DFT results

gaseous MoO(Me-amd)2⁻ (doublet, anion of: bis(N,N'-dimethylacetamidinato)oxomolybdenum) was studied in ωB97X-D3(BJ) (remark: the ion is at best metastable), where its largest N-Mo-O angle equals 119 degrees.